Simulation summary

formula	case	theory	remark	avg. O bond length (O CN = 2, positive polar face) [Å]	average net atomic charge (Bader) of oxygen with 2 cation neighbors at the polarization's positive face [e]	avg. O bond length (O CN = 3, positive polar face) [Å]	average net atomic charge (Bader) of oxygen with 3 cation neighbors at the polarization's positive face [e]
a free-standing (101) film of 16 cation layers cut from polar orthorhombic (Pca21) HfO2	polar axis c, bare, faces named by its polarization as cut	r2SCAN+rVV10	not checked against measurements; the film left that phase as it relaxed, and what it became depends on the search; the phase may yet survive in DFT; a lower form may have been missed	2.01	-1.28	2.12	-1.33